First-principles data

Formula  Case  Theory  Remark  Bond dissociation energy at 0 K [eV]
gas-phase dissociation Mo(allyl)2 → Mo(allyl) + allyl  -  CCSD(T)//ωB97X-D3(BJ)  not checked against measurements; a ground state's spin is unsure  3.28
gas-phase dissociation TeCl(OtBu) → Te(OtBu) + Cl  -  ωB97M-V//ωB97X-D3(BJ)  not checked against measurements  2.73
gas-phase dissociation Sc(OEt)3 → Sc(OEt)2 + OEt  -  ωB97M-V//ωB97X-D3(BJ)  not checked against measurements; a structure keeps a stray imaginary mode  4.82
the gas-phase dissociation Cr(OAc)3 → Cr(OAc)2 + OAc  -  PBE0-D3(BJ)//ωB97X-D3(BJ)  not checked against measurements  3.36
gas-phase dissociation YPhCl2 → YPhCl + Cl  -  PBE0-D3(BJ)//ωB97X-D3(BJ)  not checked against measurements  5.29
reaction Fe(CO)3(N2)(g) → Fe(CO)3(g) + N2(g)  -  CCSD(T)//ωB97X-D3(BJ)  not checked against measurements; some of this molecule's thresholds have a large triples correction; spin-contaminated  0.80
gas-phase dissociation BPhCl2 → BPhCl + Cl  -  ωB97M-V//ωB97X-D3(BJ)  not checked against measurements  5.33
cleavage of the Te(NiPr2)–Cl bond in gas-phase TeCl(NiPr2)  -  r2SCAN-D4//ωB97X-D3(BJ)  not checked against measurements  2.72
the gas-phase dissociation Cu(acac)(C2Me2) → Cu(C2Me2) + acac  C2Me2: 2-butyne, acac: acetylacetonato  r2SCAN-D4//ωB97X-D3(BJ)  not checked against measurements  4.78
the gas-phase dissociation NiF(iPr-amd) → Ni(iPr-amd) + F  iPr-amd: N,N'-diisopropylacetamidinato  r2SCAN-D4//ωB97X-D3(BJ)  not checked against measurements  5.30
the gas-phase dissociation MnBr(CO)3 → Mn(CO)3 + Br  -  CCSD(T)//ωB97X-D3(BJ)  not checked against measurements; some of this molecule's thresholds have a large triples correction; spin-contaminated  3.98
gas-phase dissociation NbHEt4 → NbEt4 + H  -  ωB97M-V//ωB97X-D3(BJ)  not checked against measurements  2.27
gas-phase dissociation Te(NEt2)(OH) → Te(OH) + NEt2  -  r2SCAN-D4//ωB97X-D3(BJ)  not checked against measurements  1.76
gas-phase dissociation GaMe3(thf) → GaMe3 + THF  thf: tetrahydrofuran  r2SCAN-D4//ωB97X-D3(BJ)  not checked against measurements  0.63
gas-phase dissociation Pt(CO)2(thf) → Pt(CO)(thf) + CO  thf: tetrahydrofuran  ωB97M-V//ωB97X-D3(BJ)  not checked against measurements  0.76
the gas-phase dissociation GeCl3(O2CH) → GeCl2(O2CH) + Cl  -  CCSD(T)//ωB97X-D3(BJ)  not checked against measurements  3.86